Calculated properties

Bi3 Nb1 O7 [C2221], neutral Bi_Nb defect, periodic cell with 44 atoms
functional: DFT-PBEsol
computed largest energy gap near the Fermi level: 1.062 eV
computed energy gap between occupied and unoccupied states: 1.062 eV

Cu1 Pb1 Y1 [P63mc], (10-10) surface plane, 15.8 Å thick film
functional: HSE03
remark: doubtful: it includes the strain energy of another functional's geometry
surface energy γ: 1.3 J m⁻²

tetragonal WO3 [P4/ncc], Ir_W defect, on 1 of 8 sublattice sites
functional: DFT-r2SCAN
a-axis lattice constant: 5.229 angstrom
lattice parameter c: 7.876 angstrom
average distance from the dopant site to its 5 nearest neighbors: 1.878 angstrom
relative change in mean atomic volume: -0.567 %

Mg1 O6 Ti3, (11-20) thin film, thickness t ≈ 8 Å (ordered-cell indices)
functional: DFT-r2SCAN
EA: 3.9 eV

Al10 Cu1 Mo4 Ni1 [Pmmm], neutral V_Al defect (next to 8 Al and 4 Mo), 32-atom supercell, elemental reference states
functional: SevenNet-l3i5 (machine-learned potential)
ΔE_f: 2.2 eV

Al2 As2 Ga3 N3 [C2]
functional: DFT-PBEsol
volume per atom: 15 Å^3/atom

Th2Tl2Au2Se5S [Amm2]
functional: DFT-PBEsol
volume per atom: 26 Å^3/atom

Ag1 Sc3 Zn8 [P3m1]
functional: DFT-HSE06
E_f: -0.3 eV per atom

Au4 Ba1 Pd2 [I4/mmm], (100) surface plane, 10.5 Å thick film
functional: DFT-r2SCAN
WF: 4.4 eV

Mo6 Ta1 [R-3m], (0001) surface plane, 12.7 Å thick film
functional: DFT-PBEsol
surface energy γ: 3.6 J m⁻²

Ge4 Si1 Sn7 [P3m1]
functional: DFT (LDA)
near-Fermi-level density of states (DOS, window half-width ≈ 0.4 eV): 0.133 states/eV per atom

γ-TiAl
functional: BEEF-vdW
near-Fermi-level density of states (DOS, window half-width ≈ 0.4 eV): 0.903 states/eV per atom